Simulation summary

[DFT (r2SCAN)] RuTi in Pm-3m, solute Cd atoms, chemical potentials bounded by the elemental phases or spontaneous vacancy formation, competing compounds not considered (remark: this method missed its lab check; this route is in doubt): activation energy for Ru-vacancy-mediated diffusion at equilibrium under Ru-rich conditions, referenced to the most stable site = 9.23 eV, activation energy for Ru-vacancy-mediated diffusion at equilibrium under Ti-rich conditions, referenced to the most stable site = 5.22 eV